Simulation summary

formula, symmetry, theory, low-frequency dielectric constant
NbOF3, Cmcm, r2SCAN+rVV10, 63